Computed values

Calculations on Ti6CrSb2 in Amm2 (at 3 GPa) with r²SCAN yield a calculated band gap E$_g$ of 0.00 eV. With PBEsol+SOC, we obtain for TiWMoCo in Imm2 a calculated band gap E$_g$ of 0.00 eV. Calculations on monoclinic C$_4$H$_4$O$_2$ in P2$_1$ (pressurized to 1 GPa) with DD-r2SCANH yield a calculated band gap E$_g$ of 6.98 eV. With MS0, we obtain for tetragonal Nb$_2$Ge in I4/mmm a calculated band gap E$_g$ of 0.00 eV. In the lab, Nb2Ge (phase not stated) shows a band gap of 0 eV (a metal, no gap).